amorphous In-Ga-Zn oxide (In:Ga:Zn = 1:1:4), Ga atom (neighbours O at 1.81, 1.82 and 1.93 Å; nearest metal Zn at 2.96 Å; 1.62 Å from the defect) with the most spin in its sphere at an O vacancy (charge +1; the missing O was bonded to 2 Ga and 1 Zn; nearest metals Ga at 1.6 Å, Zn at 1.8 Å, Ga at 2.0 Å, Ga at 3.3 Å and Ga at 3.4 Å) / LAK on r2SCAN geometries (remark: a learned potential made the glass; it may ionize in a larger cell; this form is never the stable one in HSE06) / s-orbital spin population in the atom's PAW sphere 0.075 electrons / p-orbital spin population in the atom's PAW sphere 0.082 electrons / atomic d spin population ρd within the PAW radius 0.013 electrons
amorphous form of Ga2O3, H atom (neighbours Ga at 1.71 Å (which has 4 O), Ga at 1.92 Å (3 O), Ga at 2.02 Å (5 O); nearest O at 2.31 and 2.40 Å) at an O vacancy holding one H (charge 0; as H on metal; the missing O was bonded to 4 Ga; nearest metals Ga at 1.6 Å, Ga at 2.0 Å, Ga at 2.2 Å, Ga at 2.2 Å and Ga at 3.3 Å) / LAK on r2SCAN geometries (remark: a learned potential made the glass; it may ionize in a larger cell; this form is never the stable one in HSE06) / s-orbital spin population in the atom's PAW sphere 0.018 electrons
amorphous form of InGaZnO4, Ga atom (neighbours O at 1.85 and 1.89 Å; H at 1.55 Å; nearest metal Zn at 2.69 Å; 1.55 Å from the defect) at an O vacancy holding one H (charge 0; as H on metal; the missing O was bonded to 1 In, 1 Ga and 1 Zn; nearest metals Ga at 1.6 Å, In at 1.8 Å, Ga at 2.6 Å, Ga at 3.5 Å and Ga at 3.6 Å) / HSE06 on r2SCAN geometries (remark: a learned potential made the glass; the structure isn't a minimum in HSE06; this form is never the stable one in HSE06) / s-orbital spin population in the atom's PAW sphere 0.004 electrons / p-orbital spin population in the atom's PAW sphere 0.130 electrons / atomic d spin population ρd within the PAW radius 0.016 electrons
amorphous oxide with a metal composition of In:Ga:Zn = 5:1:3, O atom (neighbours Zn at 1.95 Å (which has 4 O), Zn at 1.96 Å (4 O), Zn at 2.04 Å (5 O), In at 2.32 Å (5 O); 3.3 Å from the defect) at an O vacancy (charge +1; the missing O was bonded to 2 In, 1 Ga and 1 Zn; nearest metals In at 2.1 Å, Zn at 2.3 Å, In at 2.6 Å, In at 3.2 Å and Ga at 3.2 Å) / LAK on r2SCAN geometries (remark: a learned potential made the glass; it may ionize in a larger cell; this form is never the stable one in HSE06) / s-orbital spin population in the atom's PAW sphere 0.008 electrons / p-orbital spin population in the atom's PAW sphere 0.068 electrons
amorphous oxide with a metal composition of In:Ga:Zn = 1:1:2, O atom (neighbours Ga at 1.81 Å (which has 3 O), In at 2.10 Å (6 O), In at 2.25 Å (6 O); 2.85 Å from the defect) at an O vacancy (charge +1; the missing O was bonded to 1 Ga and 3 Zn; nearest metals Ga at 1.8 Å, Zn at 2.1 Å, Zn at 2.2 Å, Zn at 2.2 Å and In at 2.9 Å) / r2SCAN (remark: a learned potential made the glass; it may ionize in a larger cell; this form is never the stable one in HSE06) / s-orbital spin population in the atom's PAW sphere 0.005 electrons / p-orbital spin population in the atom's PAW sphere 0.055 electrons
a-In-Zn-O (cation ratio In:Zn = 2:1), H atom (neighbours Zn at 1.72 Å (which has 4 O); nearest O at 2.31 and 2.35 Å) with the most spin in its sphere at interstitial H (charge 0; as H on metal; nearest metals Zn at 1.7 Å, Zn at 2.4 Å, In at 2.8 Å, In at 3.1 Å and Zn at 3.2 Å) / LAK on r2SCAN geometries (remark: a learned potential made the glass; the structure isn't a minimum in HSE06; this form is never the stable one in HSE06) / s-orbital spin population in the atom's PAW sphere 0.249 electrons
amorphous oxide with a metal composition of In:Ga:Zn = 4:2:3, In atom (neighbours O at 2.14, 2.19, 2.19, 2.19, 2.21 and 2.22 Å; nearest metal Zn at 3.28 Å; 3.43 Å from the defect) at interstitial H (charge 0; as H on metal; nearest metals Zn at 1.8 Å, In at 2.0 Å, Zn at 3.1 Å, In at 3.1 Å and Zn at 3.1 Å) / HSE06 on r2SCAN geometries (remark: a learned potential made the glass; the structure isn't a minimum in HSE06; this form is never the stable one in HSE06) / s-orbital spin population in the atom's PAW sphere -0.002 electrons / p-orbital spin population in the atom's PAW sphere -0.002 electrons / atomic d spin population ρd within the PAW radius 0.000 electrons
amorphous oxide with a metal composition of In:Ga:Zn = 2:1:2, O atom (neighbours Ga at 1.86 Å (which has 3 O), Zn at 2.12 Å (5 O), In at 2.20 Å (5 O), In at 2.20 Å (6 O); 2.69 Å from the defect) at an O vacancy (charge +1; the missing O was bonded to 2 Ga and 1 Zn; nearest metals Ga at 1.6 Å, Ga at 1.9 Å, Zn at 2.1 Å, Zn at 3.0 Å and In at 3.2 Å) / LAK on r2SCAN geometries (remark: a learned potential made the glass; this form is never the stable one in HSE06) / s-orbital spin population in the atom's PAW sphere 0.005 electrons / p-orbital spin population in the atom's PAW sphere 0.045 electrons
amorphous oxide with a metal composition of In:Ga:Zn = 1:3:6, O atom (neighbours Zn at 1.91 Å (which has 3 O), Zn at 1.95 Å (4 O), Zn at 1.98 Å (4 O), Zn at 2.02 Å (4 O); H at 2.30 Å; 2.3 Å from the defect) at interstitial H (charge 0; as H on metal; nearest metals Zn at 1.8 Å, Zn at 1.8 Å, Ga at 2.4 Å, Ga at 2.7 Å and Zn at 3.0 Å) / HSE06 on r2SCAN geometries (remark: a learned potential made the glass; the structure isn't a minimum in HSE06; this form is never the stable one in HSE06) / s-orbital spin population in the atom's PAW sphere 0.006 electrons / p-orbital spin population in the atom's PAW sphere 0.154 electrons
amorphous In-Ga-Zn oxide (In:Ga:Zn = 1:3:2), O atom (neighbours Ga at 1.90 Å (which has 5 O), Ga at 1.96 Å (5 O), Zn at 2.03 Å (4 O), Zn at 2.12 Å (5 O); 2.67 Å from the defect) at interstitial H (charge 0; as H on metal; nearest metals Zn at 1.6 Å, Ga at 2.5 Å, Zn at 2.8 Å, Ga at 3.0 Å and In at 3.2 Å) / HSE06 on r2SCAN geometries (remark: a learned potential made the glass; the structure isn't a minimum in HSE06; this form is never the stable one in HSE06) / s-orbital spin population in the atom's PAW sphere 0.004 electrons / p-orbital spin population in the atom's PAW sphere 0.081 electrons
a-In-Zn-O (cation ratio In:Zn = 1:3), H atom (neighbours Zn at 1.71 Å (which has 4 O), Zn at 2.13 Å (4 O); nearest O at 2.48 and 2.51 Å) with the most spin in its sphere at interstitial H (charge 0; as H on metal; nearest metals Zn at 1.7 Å, Zn at 2.1 Å, Zn at 2.5 Å, Zn at 2.8 Å and Zn at 3.1 Å) / r2SCAN (remark: a learned potential made the glass; the structure isn't a minimum in HSE06; this form is never the stable one in HSE06) / s-orbital spin population in the atom's PAW sphere 0.203 electrons
a-In-Ga-O (cation ratio In:Ga = 1:1), O atom (neighbours Ga at 1.85 Å (which has 4 O), Ga at 1.89 Å (4 O), In at 2.06 Å (4 O); 2.78 Å from the defect) at an O vacancy (charge +1; the missing O was bonded to 2 In and 1 Ga; nearest metals Ga at 2.0 Å, In at 2.1 Å, In at 2.2 Å, Ga at 3.7 Å and In at 3.7 Å) / r2SCAN (remark: a learned potential made the glass; this form is never the stable one in HSE06) / s-orbital spin population in the atom's PAW sphere 0.006 electrons / p-orbital spin population in the atom's PAW sphere 0.038 electrons